DFT results

Crystal & Symmetry & Case & Functional & Remark & Result \\
\hline
α-cristobalite SiO2(101) with 4.9 single silanols per nm² & - & reaction La-O-H* + SiH(NMe2)3 → La-O-SiH(NMe2)2* + HNMe2 (next cycle's ligand exchange; following O-H* + LaCp3 → O-La(C5H5)2* + CpH and then O-La(C5H5)2* + H2O → O-La(C5H5)(OH)* + CpH and then O-La(C5H5)(OH)* + H2O → O-La(OH)2* + CpH; the grafted La is bonded to two O and two OH of the surface), 1.63 nm² cell & transition-state theory on rev-vdW-DF2//r2SCAN+rVV10 & r2SCAN+rVV10 missed its lab check on barriers; a higher saddle may lie on the way; the reference surface relaxed to a lower form; the starting fragment isn't quite the equation's & log10 of the rate constant (s⁻¹) for reaction from the adsorbed state at 100 °C 5.7; log10 of the rate constant (s⁻¹) for reaction from the adsorbed state at 200 °C 7.2; log10 of the rate constant (s⁻¹) for reaction from the adsorbed state at 300 °C 8.1; log10 of the rate constant (s⁻¹) for reaction from the adsorbed state at 400 °C 8.8 \\
Zn₂SnO₄ (P₄₁₂₂) with W replacing 25% of the Sn atoms, i.e. 3.1×10²¹ W atoms per cm³ & - & periodic dopants in the neutral charge state, lattice vectors of the r2SCAN-relaxed undoped host, spin-orbit effects omitted & TASK on r2SCAN geometries & the same calculation in HSE06 missed its lab check; other states lie between the host-like edges & calculated change in the gap between the host-like VBM and CBM on doping 0.296 eV \\
amorphous Si2N2O & - & reaction Si-O + CH3OH → Si-OCH3 + H-O of one molecule with one Si-O bond, at one 1.64 Å bond picked as typical, with the attacked Si bonded to 1 O and 3 N, and the leaving O to 2 Si at an angle of 128° to the bond & r2SCAN+rVV10 & a learned potential made the glass; other bonds change too & ZPVE contribution to the reactant-complex energy (w.r.t. the infinitely separated molecule and glass) 0.17 eV \\
the gas-phase abstraction CrO2Cl2 + CH3 → CrO2Cl + CH3Cl & - & - & PBE0-D3(BJ)//ωB97X-D3(BJ) & the same calculation in ωB97M-V missed its lab check on transition metals' reaction enthalpies & 298 K reaction enthalpy -71.3 kJ mol⁻¹ \\
SiHCl₃ adsorbed on a silicon-terminated Mo₃Si(110) slab precovered with 11.8 nitrogen atoms per nm² & - & simulation cell of 1.35 nm² in the surface plane & optB88-vdW//rev-vdW-DF2 & the same calculation in rev-vdW-DF2 missed its lab check on clean surfaces; the surface itself rearranges; the layer rearranges into a lower form than its reference; may include a further rebuilding of the surface & energy of adsorption (negative = exothermic) -0.61 eV \\
P42/nmc tetragonal HfO₂:C (1.56% of anion sites) with charge-compensating V_O (1.56% of O sites) & - & supercell of Hf₃₂CO₆₂, σij = 0 for all components & GGA-PBEsol & the same calculation in r2SCAN+rVV10 missed its lab check; the tetragonal cell is distorted, and is tetragonal only on average; the cell is held, and may deform if free; functionals disagree widely & mean static dielectric constant at fixed strain 45.4; smallest principal value of εr^S (static) 20.1; second-largest principal static permittivity at constant strain 52.2; highest principal component of the static clamped-strain permittivity 63.7 \\
metathesis reaction ReCl₅ + SiH₂Cl₂ → ReHCl₄ + SiHCl₃ in the gas phase & - & - & ωB97M-V//ωB97X-D3(BJ) & not checked against measurements; strong spin-orbit coupling is left out & 298 K reaction enthalpy -40.2 kJ mol⁻¹; Gibbs free energy of the products relative to the reactants at 100 °C and 1 bar -45.3 kJ mol⁻¹; Gibbs free energy of the products relative to the reactants at 200 °C and 1 bar -46.6 kJ mol⁻¹; Gibbs free energy of the products relative to the reactants at 300 °C and 1 bar -47.9 kJ mol⁻¹; Gibbs free energy of the products relative to the reactants at 400 °C and 1 bar -49.2 kJ mol⁻¹ \\
parallel bilayer of CdI2-type ZnBr2 on PtSe2 in AbC CaB stacking & - & stacking sequence read from the bottom up, capital letters denote anions, lattice-matched by strain & rev-vdW-DF2 & not checked against measurements; sensitive to the choice of valence shells & energy difference ΔE from the AbC AbC configuration 65.04 meV per unit cell; vertical distance between the nearest atomic planes of adjacent layers 3.796 Å \\
fluorinated monoclinic HfO₂(001) with 7.6 × 10¹⁴ bridging F atoms/cm² & - & surface O atom (bonded to 2 Hf, and to Si of the adsorbate; level with the adsorbate-free surface's top heavy atom) beside reacted SiCl4 (split into Cl3Si (on Hf and O) and Cl (on Hf)), coverage 0.95 × 10¹⁴ cm⁻² & r2SCAN ΔSCF on r2SCAN+rVV10 geometries & its lab check passed, but had no case like this; one of several forms of this termination; the surface is metastable, as it has a lower form; other products may be lower & EB(O 1s) (adsorbate-free surface E_vac = 0, calibrated to one experimental line) 537.65 eV; O 1s chemical shift referenced to the substrate's own O 1s line 1.21 eV; O 1s CLS in the initial-state approximation, relative to the substrate peak 0.60 eV; ΔBE_final(O 1s) vs. substrate peak 0.61 eV \\
4H-SiC & - & complex formed by Mg replacing Si and P replacing Si, 4H polytype, charge 0, spin 1/2, on the quasi-cubic site of Si and the quasi-cubic site of Si, about C1 symmetry, nucleus: Si with 4 C at 1.85 to 1.91 Å, 1.85 Å from the atom with the most spin & DD-PBE0 on HSE06 geometries & the isotropic part lacks core polarization & isotropic part of the ²⁹Si hyperfine tensor 26.6 MHz; anisotropic ²⁹Si hyperfine constant b (A∥ = a + 2b) 0.54 MHz \\
Al₃Pt₂ & P3̄m1 & freestanding [101̄0]-oriented nanowire, 1.03 nm in diameter,, 38-atom Al₂₂Pt₁₆ repeat unit, axial transport at 300 K & r²SCAN & not checked against measurements & ballistic quantum conductance at ΔEF = -0.2 eV 4.44 G₀; ballistic quantum conductance at ΔEF = -0.1 eV 4.60 G₀; ballistic quantum conductance at ΔEF = +0.1 eV 4.82 G₀; ballistic quantum conductance at ΔEF = +0.2 eV 4.52 G₀ \\
isolated Sn adatom on θ-TaN (0001) whose next N sites are all taken by NH & - & - & rev-vdW-DF2 & an idealized termination & nearest-neighbour distance to N at the preferred adsorption site 2.19 Å; zad − z_top(clean) at the lowest-energy site 0.56 Å; Bader charge in the ground-state adsorption site 1.11 e; magnitude of the adatom's Hirshfeld magnetic moment (spin only) at the lowest-energy site 0.00 μB \\
β-Si₃N₄ & - & complex formed by C replacing Si and Ge replacing Si, total magnetization (μB): 0 for q = 0, 1 for q = -1, metastable minimum for q = 0 & r²SCAN & such energies were too low in their lab check & E_opt (vertical), electron photoionization to the conduction band from charge -1 2.99 eV; vertical photoluminescence energy for hole capture at charge -1 2.00 eV \\
bilayer of MoSiGeN4 (N-Si-N-Mo-N-Ge-N from the bottom) in AbBcBbA BaAcAaB stacking & - & anion positions in capital letters, lowest atomic plane first & r2SCAN+rVV10 & not checked against measurements & dipole potential step (upper vacuum relative to lower vacuum) -1122.2 mV; electron transfer from the bottom layer to the top layer 1.60 ×10¹² cm⁻² \\
non-crystalline In-Ga oxide of metal composition In:Ga = 2:1 & - & H atom (of a hydroxyl; nearest O at 1.006 and 1.50 Å; its O has In at 2.15 Å (which has 5 O), In at 2.18 Å (7 O), In at 2.32 Å (5 O)) at interstitial H (charge -1; as a hydroxyl; nearest metals Ga at 2.4 Å, In at 2.5 Å, In at 2.7 Å, In at 2.7 Å and In at 2.8 Å) & r²SCAN & such values missed their lab check, which had only other elements; a learned potential made the glass; metals trap two of the electrons, and in HSE06 such forms are almost never as stable as charge +1 & ²H quadrupole coupling constant C_Q 0.168 MHz; EFG tensor asymmetry 0.02 \\
a Si dangling bond (backed by two N and one O) near the interface of Si2N2O on Si(001) & - & 3.4 Å into the amorphous Si2N2O from interface 2, total charge 0, reaction: Si• + HF → Si-F + H & RPBE & one path at one site in one model; the released atom ends up bonded, not free; an end point may not be fully relaxed; the climb out of an intermediate well exceeds this barrier; more than one step, with one saddle converged; the reactants have a lower arrangement; not checked against measurements & forward reaction barrier 0.79 eV \\
the aqueous cleavage of the Hf-O bond of Hf(OH)3-OHf(OH)3 (a cluster model of HfO2) by F⁻ & - & 4 further explicit waters, etchant at 1 mol/L, a path on which the metal first binds the new group & LC-ωPBE-D3(BJ)/SMD//B3LYP-D4 & this method missed its lab check; the change with temperature is unreliable; the metal has fewer neighbors than in many solids, so may react far more easily than its film; the metal may hold too few waters; ωB97M-V's barriers on metals are below measured ones; forms with a further bridge, which can be much lower, were left out & common logarithm of the transition-state theory (TST) rate per bond per second in 1 molar etchant at 80 °C 3.9 \\
ZnEt2 adsorbed on fluorinated α-Al2O3(0001), with 5.1 terminal F and 5.1 bridging F per nm² & - & coverage 0.73 per nm², intact & RPBE-D3//r2SCAN+rVV10 & not checked against measurements; at best metastable, as a reacted form is lower in r2SCAN+rVV10; a bond of the surface opens & adsorption energy, defined as E(adsorbate/surface) − E(surface) − E(free adsorbate) -0.50 eV \\
diamond cubic Si & Fd-3m & N on Si's site next to interstitial Ni, net spin 1 μB at charge 0 and 0 μB at charge -1 & DD-r2SCAN & such values missed their lab check & photoluminescence linewidth at 0 K for recombination of a conduction-band electron with the defect in charge state 0 0.12 eV; PL band width W(0 K) for hole capture by the -1 state 0.11 eV \\
amorphous In-Ga-Zn oxide (In:Ga:Zn = 3:2:1) & - & O atom (of a hydroxyl; neighbours Ga at 2.04 Å (which has 5 O), Zn at 2.19 Å (5 O), In at 2.21 Å (7 O); H at 0.974 Å; 0.97 Å from the defect) at interstitial H (charge +1; as a hydroxyl; nearest metals Zn at 2.3 Å, Ga at 2.4 Å, In at 2.6 Å, Ga at 3.0 Å and In at 3.0 Å) & HSE06 ΔSCF on r2SCAN geometries & a learned potential made the glass; without the cell's charged background, about 0.2 eV higher per unit of positive charge & O 1s chemical shift in binding energy, referenced to the average of all O sites in the defect-free film 1.54 eV \\
short-circuited capacitor of tetragonal P4mm PbTiO₃ (001) between a SrO-terminated SrRuO₃(001) bottom electrode and an Al(001) top electrode & - & 17 cation planes thick, ending in TiO2, cubic perovskite SrRuO3 and fcc Al strained to fit the film, abrupt single-domain model, polarized away from the top interface, at the interface that the polarization points away from & r2SCAN+rVV10 & not checked against measurements; an electrode reconstructed & areal density of O(film)–Al(electrode) contacts 13.3 per nm²; closest O(film)···Al(electrode) contact 1.84 Å; average O(film)–Al(electrode) contact distance 1.84 Å; areal density of Ti(film)–Al(electrode) contacts 26.6 per nm²; closest Ti(film)···Al(electrode) contact 3.00 Å; average Ti(film)–Al(electrode) contact distance 3.00 Å \\
reaction Co(iPr-amd)2* → Co(iPr-amd)* + iPr-amd* on Co/Si-terminated CoSi(100) precovered with 14.1 Si per nm² & - & 1.56 nm² cell, iPr-amd: N,N'-diisopropylacetamidinate & optB88-vdW//rev-vdW-DF2 & the same calculation in rev-vdW-DF2 missed its lab check on clean surfaces' barriers; the barrier may be far too high, as the path may not begin at the reactant's lowest pose; the path may rise further; only an estimate, as no saddle converged & barrier height from the adsorbed reactant to the transition state 0.59 eV; apparent activation energy relative to the gas-phase reactant -1.98 eV \\
H₃PO₄-induced splitting of Zr(OH)₃-OZr(OH)₃ (ZrO₂ model cluster) at its Zr–O bond under aqueous conditions & - & 1 further explicit water, [etchant] = 1 M, path with the metal binding the incoming group first & ωB97M-V/SMD//B3LYP-D4 & this method missed its lab check; the metal has fewer neighbors than in many solids, so may react far more easily than its film; the metal may hold too few waters; ωB97M-V's barriers on metals are below measured ones; forms with a further bridge, which can be much lower, were left out & electronic part (gas phase) of the Gibbs activation barrier at 25 °C 84.4 kJ mol⁻¹; contribution of implicit solvation to the free energy of activation at 25 °C -36.0 kJ mol⁻¹; ZPE correction to the activation free energy at 25 °C 1.1 kJ mol⁻¹; thermal enthalpy part of the Gibbs energy barrier at 25 °C -7.6 kJ mol⁻¹; entropic contribution (−TΔS‡) to the Gibbs free energy of activation at 25 °C 16.7 kJ mol⁻¹ \\
isolated Sn adatom at a close-packed step edge of Ir(100) & - & - & transition-state theory on RPBE with r2SCAN+rVV10's prefactor & the same calculation in r2SCAN+rVV10 missed its lab check on barriers & k_edge per path for hopping along the step foot (T = 25 °C) 22000 s⁻¹; k_edge per path for hopping along the step foot (T = 100 °C) 970000 s⁻¹; k_edge per path for hopping along the step foot (T = 250 °C) 7.2e+07 s⁻¹; k_edge per path for hopping along the step foot (T = 400 °C) 7.8e+08 s⁻¹ \\